Computed values

harmonic transition-state theory on r2SCAN+rVV10//rev-vdW-DF2 predicts that the reaction Ru(cymene)(chd)* → Ru(cyclo[C(CH(CH2)(CH3))CHCHC(CH3)CHCH])(chd)* + H* on Ru(10-15) (chd: 1,3-cyclohexadiene, cymene: p-cymene) (remark: the same calculation in rev-vdW-DF2 missed its lab check on barriers; an adsorbate's ring lies on the surface, and has nearly left its metal) has a log10 k_fwd (s⁻¹) at 200 °C of 6.8, a log10 k_fwd (s⁻¹) at 300 °C of 7.8, a log10 k_fwd (s⁻¹) at 400 °C of 8.5 and a log10(k_rev/s⁻¹) at 300 °C, per site at unit coverages of 7.1.
harmonic transition-state theory on rev-vdW-DF2 gives Cu(acac)2(ads) → Cu(acac)(ads) + acac(ads) on CH3-precovered θ-CuAl2(001), Al termination (3.8 CH3/nm²) (1.83 nm² cell, acac: acetylacetonate) (remark: this method missed its lab check on clean surfaces' barriers; the surface itself rearranges; an adsorbed state may be short-lived; it may split as it lands; the search may have missed a lower arrangement of the layer; may be too fast, as any rise to the separated fragments isn't counted) a log10 k_fwd (s⁻¹) at 200 °C of 8.7 and a log10 k_fwd (s⁻¹) at 300 °C of 9.4.